{"formula": "amorphous In-Ga-Zn-O (In:Ga:Zn = 3:2:1)", "case": "O atom (bonded to 1 In and 2 Ga; 2.78 Å from the defect) at interstitial H (charge -1; as H on metal; nearest metals Ga at 1.5 Å, In at 2.3 Å, Ga at 3.4 Å, Ga at 3.7 Å and Zn at 3.8 Å)", "xc": "HSE06 on r²SCAN geometries", "remark": "such values missed their lab check; a learned potential made the glass; usually not the lowest form at this charge; includes a lasting rearrangement of the glass", "C_Q(¹⁷O) [MHz]": 4.39}
{"formula": "Mo", "sg": "Im-3m", "case": "cleavage through a sheet of Ta on Mo sites in the (100) plane, 2.52 Ta per nm² or 1 per 4 primitive cells of the plane, neutral cell, cut between atomic planes 1.58 Å apart, with Ta on the relaxed surface after cleaving", "xc": "r²SCAN", "remark": "may be of another magnetic state; r2SCAN probably overstates the clean faces' magnetism", "work function Φ (of the face with Ta) [eV]": 3.99}
{"formula": "reaction Ti(CH3)Cl3* → Ti(CH2)Cl3* + H* on Al-terminated γ-TiAl(110) precovered with 3.7 CH3CH(CH2)CH3 per nm²", "case": "1.37 nm² cell", "xc": "optB88-vdW//rev-vdW-DF2", "remark": "the same calculation in rev-vdW-DF2 missed its lab check on clean surfaces' barriers; the barrier may be too high, as the path starts above the reactants' lowest state; the surface itself rearranges; the layer rearranges into a higher form than its reference, and a lower one may exist; may include a further rebuilding of the surface", "difference in gas-referenced transition-state energy between the covered and clean surfaces (covered − clean) [eV]": 0.93}
{"formula": "hydroxylated α-Al2O3(0001) with 15.3 bridging OH per nm²", "case": "reaction O-H* + SiI4 → O-SiI3* + HI (first ligand exchange), 1.37 nm² cell", "xc": "transition-state theory on rev-vdW-DF2//r²SCAN+rVV10", "remark": "r2SCAN+rVV10 missed its lab check on barriers", "log_10 k(300 °C) for barrier crossing by the adsorbed reactant (k in s⁻¹)": 2.6, "log_10 k(400 °C) for barrier crossing by the adsorbed reactant (k in s⁻¹)": 4.1}
{"formula": "a-InGaO (In:Ga = 2:1)", "case": "In atom (bonded to 6 O; 3.42 Å from the defect) at interstitial H (charge -1; as a hydroxyl; nearest metals In at 2.5 Å, Ga at 2.6 Å, In at 2.6 Å, In at 2.7 Å and In at 3.3 Å)", "xc": "r²SCAN", "remark": "such values missed their lab check, which had only other elements; a learned potential made the glass; metals trap two of the electrons, and in HSE06 such forms are almost never as stable as charge +1", "¹¹⁵In C_Q [MHz]": -148, "EFG asymmetry parameter η": 0.85}
{"formula": "wurtzite AlN", "sg": "No. 186", "case": "Al-on-N antisite defect (Al_N), net spin 1 μB at charge +3 and 0 μB at charge +2, in a metastable form at charge +2", "xc": "r²SCAN", "remark": "one charge is never the lowest (negative U); such values missed their lab check", "energy released on relaxing charge state +3 from the equilibrium geometry of charge state +2 to its own [eV]": 0.82, "Huang-Rhys parameter for charge state +3, from the relaxed geometry of charge state +2": 17, "effective vibrational energy ħΩ of the charge +3 state along the +3/+2 configuration coordinate [meV]": 41, "energy released on relaxing charge state +2 from the equilibrium geometry of charge state +3 to its own [eV]": 0.84, "Huang-Rhys parameter for charge state +2, from the relaxed geometry of charge state +3": 17, "effective vibrational energy ħΩ of the charge +2 state along the +3/+2 configuration coordinate [meV]": 43}
{"formula": "interstitial metal atom, Hf, in a-SiN:H with hydrogen concentration of 20 at.%", "case": "charge +3, Fermi level at mid-gap, mean over cells' lowest sites", "xc": "DD-PBE0 on r²SCAN geometries", "remark": "not checked against measurements; the glass is a bond-switching model; the guest binds to a flaw of the glass in some cells", "solution energy referenced to the isolated Hf atom [eV]": -3.80}
{"formula": "4H-SiC", "case": "pair made of a P-for-C substitution and a H interstitial defect (P_C–H_i), on the hexagonal site of C, net spin 0 μB at charge +2 and 1 μB at charge +1, in a metastable form at charge +2", "xc": "HSE", "remark": "one charge is never the lowest (negative U); the pair isn't bound at some charges; from an extrapolated curve; such values missed their lab check", "energy released on relaxing charge state +1 from the equilibrium geometry of charge state +2 to its own [eV]": 1.63}
{"formula": "amorphous In-Zn oxide (In:Zn = 1:1)", "case": "O atom (of a hydroxyl; neighbours In at 2.08 Å (which has 5 O), In at 2.29 Å (6 O), In at 2.44 Å (6 O); H at 0.971 Å; 0.97 Å from the defect) at interstitial H (charge -1; as a hydroxyl; nearest metals In at 2.6 Å, In at 2.7 Å, In at 3.2 Å, In at 3.2 Å and In at 3.4 Å)", "xc": "LAK ΔSCF on r²SCAN geometries", "remark": "a learned potential made the glass; it may ionize in a larger cell; metals trap two of the electrons, and in HSE06 such forms are almost never as stable as charge +1; without the cell's charged background, about 0.2 eV higher per unit of positive charge", "EB(O 1s) − ⟨EB(O 1s, defect-free film)⟩ [eV]": 1.71}
{"formula": "tetragonal (P42/nmc) HfO2 co-doped with 6.25 at.% La and 6.25 at.% P (cation basis)", "case": "stress-free, one quasi-random Hf28La2P2O64 cell", "xc": "r²SCAN+rVV10", "remark": "not checked against measurements; the tetragonal cell is distorted, and is tetragonal only on average", "min(apc, bpc, cpc) [Å]": 5.087, "intermediate pseudo-cubic cell parameter [Å]": 5.108, "pseudocubic long-axis length [Å]": 5.196}
{"formula": "rutile GeO2", "case": "pair made of a F-for-O substitution and a Ga-for-Ge substitution (F_O–Ga_Ge), charge 0, atom: Ga with 5 O at 1.87 to 1.94 Å and 1 F at 2.07 Å, part of the defect", "xc": "r²SCAN ΔSCF", "remark": "such values missed their lab check, which had only other elements", "Ga 2p BE shift referenced to the gallium-on-germanium defect with charge -1 [eV]": 0.76, "initial-state contribution to the Ga 2p core-level shift relative to substitutional Ga on the Ge site in charge state -1 [eV]": 0.73, "final-state contribution to the Ga 2p core-level shift relative to Ga on the Ge site in charge state -1 [eV]": 0.03}
{"formula": "baddeleyite-type HfO2", "case": "pair made of a Nb-for-Hf substitution and a Sc-for-Hf substitution (Nb_Hf–Sc_Hf), charge +1, spin 1/2, about C1 symmetry, nucleus: Sc with 7 O at 2.12 to 2.28 Å, part of the defect, 2.19 Å from the atom with the most spin", "xc": "PBEsol on HSE06 geometries", "remark": "transition-metal guests' couplings missed their lab check", "isotropic component of the ⁴⁵Sc hyperfine interaction [MHz]": -8.20, "axial anisotropic part b of the scandium-45 hyperfine tensor (A∥ = a + 2b) [MHz]": 0.26}
{"formula": "bare Rh(111) slab", "case": "Br atom (bonded to Si) of intact adsorbed SiBr4, coverage 1.01 per nm²", "xc": "r²SCAN+rVV10", "remark": "at best metastable, as a reacted form is lower", "bond distance R(Br–Si) [Å]": 2.20, "z − z(top heavy atom of the adsorbate-free surface) [Å]": 5.7}
{"formula": "wurtzite GaN", "sg": "No. 186", "case": "pair made of a Ca-for-Ga substitution and a Ge-for-Ga substitution (Ca_Ga–Ge_Ga), charge +1, spin 1/2, about C1 symmetry, nucleus: Ge with 4 N at 1.83 to 1.89 Å, part of the defect, 4.92 Å from the atom with the most spin", "xc": "PBEsol on HSE06 geometries", "⁷³Ge quadrupolar coupling constant [MHz]": 15.1, "spin density integrated over the atom's Voronoi cell [electrons]": 0.000}
{"formula": "Dy2O3", "sg": "Ia-3", "case": "interstitial Ni", "xc": "r²SCAN", "Q_Bader(Ni), q = +4 [e]": 1.36, "Q_Bader(Ni), q = +3 [e]": 1.21, "Q_Bader(Ni), q = +2 [e]": 1.06, "Q_Bader(Ni), q = +1 [e]": 0.57, "Q_Bader(Ni), q = 0 [e]": 0.07}
{"formula": "the gas-phase ligand exchange Rh(C2H4)2(acac) + AlCl3 → Rh(C2H4)2Cl + Al(acac)Cl2", "case": "acac: acetylacetonate", "xc": "transition-state theory with Eckart tunneling on r²SCAN-D4//ωB97X-D3(BJ)", "remark": "not checked against measurements; overstated, as the saddle lies below the reactants; another path may be far faster", "log10 rate constant (cm3 molecule-1 s-1, 100 °C, high-P limit)": -11.9, "log10 rate constant (cm3 molecule-1 s-1, 200 °C, high-P limit)": -12.6, "log10 rate constant (cm3 molecule-1 s-1, 300 °C, high-P limit)": -13.1, "log10 rate constant (cm3 molecule-1 s-1, 400 °C, high-P limit)": -13.4}
{"formula": "cleavage of the Si-N bond in SiF3-NHSiH3 (a Si3N4 model cluster) by aqueous F⁻", "case": "6 further explicit waters, etchant at 1 mol/L, associative path", "xc": "ωB97M-V/SMD//B3LYP-D4", "remark": "this method missed its lab check; another path, with a much lower barrier, may be taken instead; ωB97M-V's Si-N barriers are far below those from measured etch rates", "Gibbs free energy barrier at 25 °C (largest rise from the reactants or any preceding minimum) [kJ mol⁻¹]": 35.5, "log10 k (Eyring, per bond, k in s⁻¹, 25 °C, 1 M etchant)": 6.6}
{"formula": "reaction Cu(P(CH3)3)(Cp)* → Cu(cyclo[CCHCHCHCH])(P(CH3)3)* + H* on Al/Cu-terminated θ-CuAl2(101)", "xc": "rev-vdW-DF2", "C-H separation at the saddle point for the dissociating bond [Å]": 1.75, "magnitude of the TS imaginary frequency with the slab atoms held fixed [cm-1]": 1030, "q_Bader(ads) at the TS [e]": -1.02, "zero-point energy correction to the forward activation energy [eV]": -0.16}
{"formula": "clean iridium (111) surface", "case": "reaction MoCl5 → MoCl4* + Cl* (dissociative adsorption), 1.02 nm² cell", "xc": "r²SCAN+rVV10", "qB(reacting Ir, TS) [e]": -0.21, "qB(reacting Mo, TS) [e]": 1.64, "qB(reacting Cl, TS) [e]": -0.40}
{"formula": "transition state of the gas-phase abstraction Ir(Me-amd)(CO)2 + NH2 → Ir(CH3NC(CH3)NCH2)(CO)2 + NH3", "case": "doublet path; Me-amd: N,N'-dimethylacetamidinate", "xc": "ωB97X-D3(BJ)", "breaking C–H bond length [Å]": 1.22, "C–H Mayer BO (bond being broken)": 0.69, "forming N–H bond length [Å]": 1.60, "Mayer's bond order for the nascent nitrogen-hydrogen bond": 0.22}
{"formula": "MoOF4 + SiH2Cl2 → MoO(SiHCl2)F3 + HF (silylation, gas phase)", "xc": "transition-state theory with Eckart tunneling on CCSD(T)//ωB97X-D3(BJ) (ωB97X-V for some structures)", "remark": "not checked against measurements; its basis overbinds saddles with such heavy atoms, so the barrier is probably too low", "log10 rate constant (cm3 molecule-1 s-1, 100 °C, high-P limit)": -40.9, "log10 rate constant (cm3 molecule-1 s-1, 200 °C, high-P limit)": -35.3, "log10 rate constant (cm3 molecule-1 s-1, 300 °C, high-P limit)": -31.6, "log10 rate constant (cm3 molecule-1 s-1, 400 °C, high-P limit)": -29.0}
{"formula": "wurtzite CdSe", "sg": "P63mc", "case": "Ir on Cd's site", "xc": "HSE", "remark": "spin-orbit coupling matters here, and is left out; less sure for a partly filled d or f shell; a charge may not be stable", "(+1/+2) defect level above the top of the valence band [eV]": 0.18, "(+1/+2) defect level below the bottom of the conduction band [eV]": 1.40}
{"formula": "amorphous In-Ga-Zn oxide (In:Ga:Zn = 1:2:1)", "case": "O atom (neighbours Ga at 1.83 Å (which has 3 O), Ga at 1.85 Å (5 O), Ga at 1.89 Å (5 O); 2.56 Å from the defect) at an O vacancy holding two H (charge 0; as two H on metals; the missing O was bonded to 2 Ga and 1 Zn; nearest metals Zn at 1.7 Å, Ga at 1.9 Å, Ga at 2.1 Å, Ga at 3.1 Å and Zn at 3.3 Å)", "xc": "LAK on r²SCAN geometries", "remark": "such values missed their lab check; a learned potential made the glass", "C_Q(¹⁷O) [MHz]": 4.52, "EFG asymmetry parameter η": 0.39}
{"formula": "gaseous GaMe3(NCMe)", "case": "name: (acetonitrile)trimethylgallium", "xc": "CCSD(T)//ωB97X-D3(BJ)", "remark": "not checked against measurements", "vertical IE [eV]": 8.69, "adiabatic ionisation energy [eV]": 7.63, "adiabatic electron affinity [eV]": 0.18, "vertical photodetachment energy of the anion [eV]": 1.55}
{"formula": "amorphous Ga-Zn oxide (Ga:Zn = 2:1)", "case": "Ga atom (neighbours O at 1.83, 1.85 and 1.94 Å; nearest metal Zn at 2.84 Å; 1.85 Å from the defect) with the most spin in its sphere at an O vacancy (charge +1; the missing O was bonded to 2 Ga and 1 Zn; nearest metals Ga at 1.9 Å, Zn at 2.5 Å, Zn at 2.9 Å, Ga at 3.2 Å and Ga at 3.5 Å)", "xc": "r²SCAN", "remark": "not checked against measurements; a learned potential made the glass; this method's Ga and In couplings were 30 to 70% too small in two measured radicals; the isotropic part lacks core polarization; this form is never the stable one in HSE06", "a_iso for ⁶⁹Ga [MHz]": 2771, "⁶⁹Ga principal hyperfine coupling (smallest in magnitude) [MHz]": 2702, "⁶⁹Ga hyperfine principal value (intermediate in magnitude) [MHz]": 2703, "largest-magnitude principal value of the ⁶⁹Ga hyperfine tensor [MHz]": 2908}
{"formula": "cubic OsSi", "sg": "No. 221", "case": "unsupported 1.78-nm-thick nanosheet with (111) faces, made, 21 atomic layers, both faces Si-terminated", "xc": "PBEsol on rescaled r²SCAN geometries", "remark": "this method missed its lab check on elements' work functions", "work function Φ [eV]": 5.05}
{"formula": "oxygen interstitial (O_i) in a-In-Ga-Zn-O with In:Ga:Zn = 2:3:1", "case": "at a site where it rests at charge 0 as a peroxide ion, with O bonded to Ga at 1.90 Å, In at 2.16 Å, and O bonded to Ga at 1.94 Å, Zn at 2.18 Å", "xc": "r²SCAN", "remark": "a learned potential made the glass; not checked against measurements, and a related check on crystals missed; one site in one model; includes a lasting rearrangement of the glass", "(-2/0) defect level above the top of the valence band [eV]": 0.26}
{"formula": "amorphous phase of Ti48W12N40", "case": "melt-quenched, atoms at rest", "xc": "LDA + Kubo-Greenwood on PBEsol geometries", "remark": "the same calculation in r2SCAN missed its lab check on glasses; a learned potential made the glass", "ρ0 [μΩ·cm]": 213}
{"formula": "(CH3)3CNH2(ads) on O-precovered Ru(0001) with an O areal density of 9.8 × 10^14 cm⁻²", "case": "1.02 nm² cell", "xc": "optB88-vdW//rev-vdW-DF2", "remark": "the same calculation in rev-vdW-DF2 missed its lab check on clean surfaces", "binding energy to the surface (negative if bound) [eV]": -1.80, "change in adsorption energy relative to the clean surface (positive = weaker binding) [eV]": -0.31}
{"formula": "regular Si-N bond in the near-interface region between nitrided SiO2 and the polar faces of 4H-SiC", "case": "0.3 Å into the amorphous SiO2 from interface 1, the Si face, (0001), of 4H-SiC against nitrided SiO2, total charge 0, reaction: among the atoms of Si-N + HCl, a step that breaks Si-C and Cl-H and forms Si-Cl, Si-C and N-H", "xc": "r²SCAN+rVV10 + transition-state theory with a kT/h prefactor", "remark": "one path at one site in one model; a more direct path may be much lower; more than one step, with one saddle converged; the reactants have a lower arrangement; not checked against measurements", "lg(kf/s⁻¹), ZPE-corrected, at 125 °C": 9.2, "lg(kf/s⁻¹), ZPE-corrected, at 400 °C": 11.0}
{"formula": "wurtzite Zn0.67Mg0.33O doped with In (4.17% of cation sites), charge-compensated by cation vacancies (2.08% of cation sites)", "case": "stress-free, one quasi-random Zn29Mg16In2O48 cell, single domain", "xc": "r²SCAN", "remark": "not checked against measurements", "elastic stiffness constant C11 [GPa]": 196, "elastic stiffness constant C12 [GPa]": 115, "elastic stiffness constant C13 [GPa]": 98, "elastic stiffness constant C33 [GPa]": 156, "elastic stiffness constant C44 [GPa]": 44}
{"formula": "cubic MgZn3Se4", "sg": "No. 215", "case": "Ta interstitial defect (Ta_i), an ordered alloy", "xc": "DD-RSH-CAM", "remark": "a lower state may be missing; spin-orbit coupling matters here, and is left out; less sure for a partly filled d or f shell; this method missed its lab check", "(+2/+3) defect level above the top of the valence band [eV]": 0.80, "(+2/+3) defect level below the bottom of the conduction band [eV]": 2.57, "(+1/+2) defect level above the top of the valence band [eV]": 2.62, "(+1/+2) defect level below the bottom of the conduction band [eV]": 0.75}